Calculations on the (10-10) surface of Sr3Ga3TaSi2O14 (space group P321) (against: SiC) with band alignment (HSE06, as a correction to r²SCAN) yield a conduction-band discontinuity ΔE_C relative to cubic SiC at the HSE06 level of 2.11 eV, a HSE06 hole injection barrier from cubic SiC of 1.46 eV and a lower of the HSE06 electron and hole injection barriers from cubic SiC at the lowest-energy surface of 1.46 eV.
With band alignment (HSE06, as a correction to r²SCAN), we obtain for Hf1 La1 O6 Ta1(0001) (space group P312) (against: SiC) (remark: about 2.2 eV less on a face of like energy) a conduction-band discontinuity ΔE_C relative to cubic SiC at the HSE06 level of 4.41 eV.
Calculations on ordered TbGa0.5Al0.5O3(010) (space group P21/c) (against: SiC) with band alignment (HSE06, as a correction to r²SCAN) (remark: about 0.5 eV more on a face of like energy; 4f levels left out) yield a conduction-band discontinuity ΔE_C relative to cubic SiC at the HSE06 level of 3.45 eV.
Calculations on B2 Hf2 O7(100) (space group Pnma) (against: SiC) with band alignment (HSE06, as a correction to r²SCAN) yield a conduction-band discontinuity ΔE_C relative to cubic SiC at the HSE06 level of 2.77 eV, a HSE06 hole injection barrier from cubic SiC of 1.57 eV and a lower of the HSE06 electron and hole injection barriers from cubic SiC at the lowest-energy surface of 1.57 eV.